Within GGA-PBEsol, SrMg2TeO6 (R-3, no. 148) (at 10 GPa) is found to have a frequency of the lowest Γ-point optical mode (negative values denote imaginary frequencies) of 102.7 cm-1, a mean electronic dielectric constant ε∞ of 3.437, a static refractive index n(0) averaged over directions of 1.854 and a linear birefringence (e-ray index minus o-ray index) of 0.046.

Within PET-OMat-S (machine-learned potential), Li2Ga2SeTe3 (C2, no. 5) is found to have a frequency of the lowest Γ-point optical mode (negative values denote imaginary frequencies) of 52.31 cm-1.